{"formula": "ordered Zn0.5Cd0.5Te", "sg": "P4/mmm", "xc": "PBE+D3(BJ)", "density of states within about 0.4 eV of the Fermi level [states/eV per atom]": 0.398}
{"formula": "ZrMoS3Te", "sg": "P3m1", "case": "tantalum-for-zirconium substitution (Ta(Zr)), substitution level 1/4", "xc": "PBE", "density of states within about 0.4 eV of the Fermi level [states/eV per atom]": 0.477}
{"formula": "EuSn3", "sg": "P4/mmm", "case": "neutral native europium interstitial (Eu(i)), 32 atoms per supercell", "xc": "PBEsol", "density of states within about 0.4 eV of the Fermi level [states/eV per atom]": 1.094, "spin polarisation near the Fermi level [%]": 13.08, "net spin moment of the cell [μB]": 7.06, "largest spin moment on one atom [μB]": 6.729}
{"formula": "ordered Hf0.5Ti0.5Si2", "sg": "Amm2", "case": "neutral titanium-on-silicon antisite (Ti(Si)) (site 1 of 4), 30 atoms per supercell", "xc": "AM05", "density of states within about 0.4 eV of the Fermi level [states/eV per atom]": 0.293}
{"formula": "Sr2ZrRuO6", "sg": "I4/m", "case": "neutral strontium vacancy (V(Sr)), 30 atoms per supercell", "xc": "r2SCAN", "density of states within about 0.4 eV of the Fermi level [states/eV per atom]": 0.125, "spin polarisation near the Fermi level [%]": -96.06, "net spin moment of the cell [μB]": 8, "largest spin moment on one atom [μB]": 1.417}
{"formula": "MoVS4", "sg": "P-6m2", "xc": "LDA", "density of states within about 0.4 eV of the Fermi level [states/eV per atom]": 0.375, "spin polarisation near the Fermi level [%]": -8.48, "largest spin moment on one atom [μB]": 0.403}
{"formula": "MgIr2Si", "sg": "Fm-3m", "xc": "revTPSS", "density of states within about 0.4 eV of the Fermi level [states/eV per atom]": 0.426}
{"formula": "Ti2GaAl", "sg": "Pmmm", "case": "neutral Al-on-Ti antisite, 32-atom cell", "xc": "PBE", "density of states within about 0.4 eV of the Fermi level [states/eV per atom]": 0.760}
{"formula": "NaCl-type argentous fluoride", "xc": "r2SCAN", "remark": "doubtful", "density of states within about 0.4 eV of the Fermi level [states/eV per atom]": 0.102}
{"formula": "PdCu7", "sg": "Pmmm", "case": "Cd substituting for Cu (site 4 of 4), 7.14% Cd", "xc": "LDA", "density of states within about 0.4 eV of the Fermi level [states/eV per atom]": 0.296}
{"formula": "NbWSe3Te", "sg": "P3m1", "xc": "rev-vdW-DF2", "remark": "doubtful", "density of states within about 0.4 eV of the Fermi level [states/eV per atom]": 0.476}
{"formula": "TaFe2", "sg": "Fd-3m", "case": "niobium-for-tantalum substitution (Nb(Ta)), substitution level 1/8", "xc": "PBE", "density of states within about 0.4 eV of the Fermi level [states/eV per atom]": 1.230, "spin polarisation near the Fermi level [%]": -10.65, "net spin moment of the cell [μB]": 18, "largest spin moment on one atom [μB]": 1.296}
{"formula": "PtAuSn8", "sg": "C222", "xc": "SCAN", "remark": "doubtful", "density of states within about 0.4 eV of the Fermi level [states/eV per atom]": 0.384}
{"formula": "TiCuAl4", "sg": "I-4m2", "xc": "LAK", "density of states within about 0.4 eV of the Fermi level [states/eV per atom]": 0.390}
{"formula": "LaPd5", "sg": "P6/mmm", "case": "neutral lanthanum vacancy (V(La)), 36 atoms per supercell", "xc": "PBEsol", "density of states within about 0.4 eV of the Fermi level [states/eV per atom]": 0.814}
{"formula": "NbVC2", "sg": "R-3m", "case": "neutral N interstitial, 28-atom cell", "xc": "PBE", "density of states within about 0.4 eV of the Fermi level [states/eV per atom]": 0.439}
{"formula": "Hf2TiN3", "sg": "Immm", "xc": "vdW-DF-cx", "density of states within about 0.4 eV of the Fermi level [states/eV per atom]": 0.375}
{"formula": "MgAu2Al", "sg": "P63/mmc", "case": "Zn substituting for Al, 1 in 8", "xc": "PBE", "density of states within about 0.4 eV of the Fermi level [states/eV per atom]": 0.232}
{"formula": "ordered WGe0.75Si1.25", "sg": "Amm2", "xc": "BLYP", "density of states within about 0.4 eV of the Fermi level [states/eV per atom]": 0.181}
{"formula": "W2TeCrO12", "sg": "Pm", "xc": "PBE", "density of states within about 0.4 eV of the Fermi level [states/eV per atom]": 0.287}
{"formula": "WRu", "sg": "P-6m2", "case": "neutral ruthenium vacancy (V(Ru)), 36 atoms per supercell", "xc": "r2SCAN", "density of states within about 0.4 eV of the Fermi level [states/eV per atom]": 0.826}
{"formula": "La2Sb", "sg": "I4/mmm", "case": "germanium-for-antimony substitution (Ge(Sb)), doped with 10% germanium and biaxially strained by +1.6% in the (001) plane", "xc": "r2SCAN+D3(BJ)", "density of states within about 0.4 eV of the Fermi level [states/eV per atom]": 1.081}
{"formula": "TiGeSi", "sg": "Fdd2", "xc": "r2SCAN", "density of states within about 0.4 eV of the Fermi level [states/eV per atom]": 0.340}
{"formula": "LiCoAs", "sg": "P4/nmm", "case": "neutral lithium vacancy (V(Li)), 24 atoms per supercell", "xc": "r2SCAN", "density of states within about 0.4 eV of the Fermi level [states/eV per atom]": 0.619}